Computed values

| Compound | Space group | System | Method | Result |
|---|---|---|---|---|
| RbK5Cl6 | C2/m | - | HSE06@PBE | calculated smallest direct gap 6.540 eV |
| zinc-blende boron nitride(110) surface | - | 12.8 Å film | DFT (PBE) | mean distance to the nearest neighbour 1.537 Å; distance between the film's outermost nuclei 11.53 Å; shortest distance between two atoms 1.459 Å |
| IrWO4 | P2_1/c, #14 | - | MACE-MPA-0 (machine-learned potential) | lowest optical phonon at the zone centre (negative if imaginary) 95.73 cm⁻¹ |
| Si3Ge2Sn(11-20) surface | P3m1, #156 | 6.1 Å film, hydrogen-capped | MACE-MPA-0 (machine-learned potential) | surface energy relative to the bulk and H2 molecules 0.143 J/m² |
| Cr2WP3 | P-6m2, #187 | point defect V(P)⁰ (next to 6 Cr), 24-atom cell | DFT (PBE) | density of states within about 0.4 eV of the Fermi level 0.756 states/eV per atom |
| MoWS4 | Cm, #8 | sheet, 2 layers | r²SCAN+D3(BJ) | cleavage energy 0.47 J/m2 |
| Sn2Au(111) surface | Fm-3m, #225 | 7.7 Å film | DFT (PBEsol) | density of states within about 0.2 eV of the Fermi level 0.444 states/eV per atom |
| CaSiO3 | R-3c | - | PBEsol+D3 | highest zone-centre vibration of the computed cell 1065 cm⁻¹ |